FeCoB (Ima2) by MACE-MPA-0 (machine-learned potential) (remark: without LO-TO splitting) => highest phonon wavenumber at q = 0 (without LO–TO splitting) 510 cm^-1
L10 ZnNi, -0.8% biaxial strain in the (001) plane by PET-OMAD-S (machine-learned potential) (remark: without LO-TO splitting) => highest phonon wavenumber at q = 0 (without LO–TO splitting) 267 cm^-1